First-principles data

bare Al(111) surface, O atom (in CO; bonded to C) of the adsorbed product of the step Ru(dmbd)(CO)3 → Ru(dmbd)(CO)2* + CO* (dmbd = 2,3-dimethylbutadiene), coverage 0.91 per nm² by PBEsol ΔSCF on r2SCAN+rVV10 geometries (remark: not checked against measurements; the product may have lower forms) -> ΔBE(O 1s) vs. O bonded to C in Ru(dmbd)(CO)3(g) (adsorbate-free surface work function added) -2.50 eV
antipolar orthorhombic (Pbca) ZrO2 with La on 6.25% of the cation sites and compensating vacancies on 1.56% of the O sites, stress-free, one quasi-random Zr30La2O63 cell by r2SCAN+rVV10 (remark: not checked against measurements) -> shortest lattice parameter of the pseudocubic cell 5.061 Å, intermediate pseudocubic lattice parameter 5.128 Å, longest pseudocubic lattice parameter 5.288 Å
neutral Cd atom interacting with a neutral Hf atom in vacuum, lowest electronic state found, relative to the separate atoms by scalar-relativistic PBE0 (remark: not checked against measurements; lacks spin-orbit coupling, which matters here) -> E_int at R = 1.8 Å 10.24 eV, E_int at R = 2 Å 4.895 eV, E_int at R = 2.2 Å 2.088 eV, E_int at R = 2.4 Å 0.699 eV, E_int at R = 2.6 Å 0.056 eV, E_int at R = 2.8 Å -0.204 eV
gaseous OsO4, name: osmium tetroxide by CCSD(T)//ωB97X-D3(BJ) (remark: spin-contaminated) -> first vertical ionization energy 12.77 eV
OH-terminated amorphous HfO2 (6.7 OH nm⁻²), reaction O-H* + HfCp(NMe2)3 → O-Hf(C5H5)(NMe2)2* + HNMe2 (HfCp(NMe2)3 = (cyclopentadienyl)tris(dimethylamido)hafnium) at a full inhibitor layer of 1,3-dimethylimidazol-2-ylidene (bound by IMe + H* → C5H9N2*; 0.8 per nm²), 1.19 nm² cell, gas at 10 Pa by transition-state theory on ωB97M-V//r2SCAN+rVV10 (remark: not checked against measurements; from a constrained structure, not a true saddle; one patch of a glass that a learned potential made; the rate leaves out the wait in a deeper state, so may be far too fast; the top may be a constrained point on the way into the layer; with estimated vibrations) -> Arrhenius Ea of the reaction from the adsorbed state at 250 °C 0.42 eV, log10 of the rate constant from the adsorbed state in s⁻¹ at 250 °C 9.1, common logarithm of the rate coefficient for the reverse process (per second) at 250 °C -3.0, log10 of the fraction of impinging molecules that react at 250 °C -1.8
Si(100)-(2×1), with one H on each dimer atom, band of the rock of CH3 bonded to C (mixed with the C-C stretch of CH3 bonded to C; rock of CH3 bonded to N; the 4th highest in wavenumber of 4 such; 2 modes per cell) at the reacting site after the step Si-H* + Hf(NEtMe)4 → Si-Hf(NEtMe)3* + HNEtMe, 1.2 nm² cell by PBEsol (remark: the product may have lower forms) -> harmonic vibrational frequency (intensity-weighted average) 883 cm-1
gaseous SiCl3⁻, singlet, anion of: silicon trichloride by ωB97X-D3(BJ) -> r(Si-Cl) (center to ligand) 2.188 Å, chlorine–silicon–chlorine angle 97 °
gaseous octafluorocyclobutane (C4F8), F atom (bonded to C; one of 8 alike), isolated molecule by PBEsol ΔSCF on r2SCAN+rVV10 geometries -> F 1s CEBE (vs. vacuum, calibrated to one measured line) 694.68 eV, F 1s binding energy shift relative to F bonded to H in gas-phase HF 0.38 eV
polar orthorhombic Hf0.5Zr0.5O2 (space group 29) with a cation-site Ce fraction of 12.5%, (111) film at +2% biaxial strain, one quasi-random Hf14Zr14Ce4O64 cell by r²SCAN (remark: not checked against measurements) -> calculated energy gap (counting any defect levels) 2.2 eV
Sb-substituted wurtzite GaN (8.33% cation-site substitution), stress-free, one quasi-random Ga44Sb4N48 cell by r²SCAN (remark: not checked against measurements) -> piezoelectric coupling coefficient kt^2 0.0 %
alpha-Ga2O3, Sb_Ga center, charge +2, no free-carrier scattering, averaged over directions by r2SCAN + T-matrix and Boltzmann transport (remark: this method missed its lab check on dopants that give free carriers; the defect's scattering is probably a little low) -> lattice thermal conductivity at 300 K for a defect concentration of 1 × 10¹⁷ cm⁻³ 16.3 W/m-K, phonon heat conductivity for 1 × 10¹⁸ defects per cubic centimetre at 300 K 16.3 W/m-K, κ_lat(300 K) at a defect concentration of 1×10¹⁹ cm⁻³ 16.2 W/m-K, lattice thermal conductivity (LTC) with 1 × 10^20 defects/cm^3 at T = 300 K 15.3 W/m-K, phononic thermal conductivity at 300 K with 1 × 10²¹ defects per cubic centimetre 11.0 W/m-K
InGaZnO4 in a low-density amorphous state at 5.53 g/cm³, Zn atom (neighbours O at 1.88, 1.91 and 2.00 Å; nearest metal Zn at 3.10 Å; 2.26 Å from the defect) at an O vacancy (charge +2; the missing O was bonded to 1 Ga and 2 Zn; nearest metals Zn at 2.3 Å, Ga at 2.3 Å, Ga at 3.0 Å, Zn at 3.2 Å and Ga at 3.8 Å) by r²SCAN (remark: such values missed their lab check; a learned potential made the glass; includes a lasting rearrangement of the glass) -> nuclear quadrupole coupling constant C_Q of ⁶⁷Zn 44.4 MHz, asymmetry ηQ of the quadrupole coupling tensor 0.78
L12 ZrRh3, r2SCAN structure by PBEsol + Boltzmann transport with a constant relaxation time (remark: the same calculation in r2SCAN missed its lab check on Hall coefficients for a constant mean free path) -> ordinary low-field Hall coefficient RH at 295 K (negative for electrons) 1.85 ×10⁻¹⁰ m³/C
bare Mo(110) following bromine adsorption, 1.2 × 10¹⁴ cm⁻² Br added, reaction 1/2 Br2(g) → Br(surface), 0.84 nm² cell by r2SCAN+rVV10 (remark: this method missed its lab check) -> avg. reaction energy, zero to current coverage -3.08 eV
alpha-Al2O3 (R-3c), (H_i–C_O) defect complex, in its lowest form at each charge by r²SCAN (remark: not checked against measurements) -> trap level Et − Ev (1+/0) 1.58 eV, shift per unit pressure of the (+1/0) defect level measured from the valence band edge, ET − EV -6 meV/GPa, d[EC − ε(+1/0)]/dP 55 meV/GPa
the 180° domain wall on (11-20) in wurtzite Al0.750Mg0.125Zr0.125N, the armchair inversion boundary, one random arrangement of 240 sites by r2SCAN on r2SCAN+rVV10 geometries (remark: not checked against measurements) -> domain wall energy density 251 mJ/m², average Peierls-type barrier for one-step motion of a flat domain wall 187 mJ/m²